Compound & Space group & Theory & Remark & Mean carrier speed at the Fermi energy [10⁵ m/s] \\
\hline
C$_{2}$MnV & P$\bar{6}$m2, no. 187 & DFT-PBEsol & doubtful & 2.388 \\